Calculated properties

Calculations on the (103) surface of Y3ZnIn2 [P4/mmm] with GGA-PBEsol yield a γ$_{surf}$ of 1.11 J m⁻².
Calculations on a (210) slab of WRu$_2$Zn [No. 225] with r²SCAN yield an electron work function of 4.36 eV.
Calculations on Hg$_2$BeTe$_3$ [No. 36] with a photovoltaic cell's simulation (drift-diffusion, with HSE06's gap and AMSET on r²SCAN's bands) yield a power conversion efficiency under lamp illumination of 3.5 %, a FF (lamp illumination) of 49 %, an I$_{sc}$ per watt of incident lamp light of 384 mA/W and a V$_{oc}$ under lamp light of 0.19 V.
Calculations on monoclinic Ga$_2$S$_3$ with HSEsol yield a calculated VBM–CBM gap of 2.95 eV. Experiment gives it a band gap of 3.2 eV.
With r²SCAN, we obtain for a (301) slab of VPt$_4$ [No. 87] a γ$_{surf}$ of 2.00 J m⁻².
With r²SCAN, we obtain for Ba3CrO6 [R-3] a ΔH$_f$ of -2.40 eV atom⁻¹.
Calculations on La$_2$O$_2$Te [No. 139] (gap: HSE06, wavelength: 589, thickness: 500) with r²SCAN yield a calculated E$_P$ at the smallest direct gap of 1.65 eV.
Calculations on a (001) slab of TiNb$_2$C$_2$ [No. 12] with r²SCAN yield a γ$_{surf}$ of 2.86 J m⁻².
Calculations on KBiTe2 [R-3m] with r²SCAN+rVV10 yield a bulk elastic modulus of 30 GPa.
Calculations on NaCu$_2$TaSe$_4$ [No. 40] with r²SCANh yield a ΔH$_f$ of -0.80 eV atom⁻¹.
Calculations on RhBO3 [R-3c] with HSE yield a calculated VBM–CBM gap of 3.14 eV.
With r²SCAN, we obtain for a (10-10) slab of Ta$_3$AlC$_2$ MAX phase a γ$_{surf}$ of 2.28 J m⁻².